Simulation summary

| Formula | Symmetry | Functional | Energy of formation [eV per atom] |
|---|---|---|---|
| PaN2 | C2/c | r2SCAN meta-GGA | -0.86 |